Calculated properties

## the reactant complex of the gas-phase abstraction TaH3Cp2 + H → TaH2Cp2 + H2, doublet
ωB97M-V//ωB97X-D3(BJ) results
remark: not checked against measurements; strong spin-orbit coupling is left out
enthalpy at 298 K relative to the separated reactants: 1.0 kJ/mol

## the reactant complex of the gas-phase reaction Al(CH3CH(CH3)O)(CH3)2 + Si(OCH3)(OSiH3)3 → Al(CH3CH(CH3)O)(CH3O)(CH3) + Si(CH3)(OSiH3)3, singlet; second reactant: a molecular model of a methoxy group; surface modeled: silica
ωB97M-V//ωB97X-D3(BJ) results
remark: not checked against measurements
enthalpy at 298 K relative to the separated reactants: -104.3 kJ/mol

## encounter complex of NbF5 and HN(CH3)2 in the gas-phase protolysis yielding Nb(N(CH3)2)F4 and HF, singlet
PBE0-D3(BJ)//ωB97X-D3(BJ) results
remark: not checked against measurements
enthalpy at 298 K relative to the separated reactants: -127.1 kJ/mol

## intermediate of the gas-phase ligand exchange Cu(iPr-amd) + AlCl3 → CuCl + Al(iPr-amd)Cl2, singlet, with both the old and the new bonds; iPr-amd: N,N'-diisopropylacetamidinate
PW6B95-D3(BJ)//ωB97X-D3(BJ) results
remark: not checked against measurements
enthalpy at 298 K relative to the separated reactants: -294.2 kJ/mol